Computed values

Calculations on KCrP₂Se₇ (C2, #5) with r2SCAN yield a ΔE_f of -0.53 eV/atom.
Calculations on Li2BeSiO4 (I-42m) with r2SCAN yield a ΔE_f of -2.75 eV/atom.